* MgIn2 in C2/c: vdW-DF3-opt2 density of states within about 0.4 eV of the Fermi level 0.400 states/eV per atom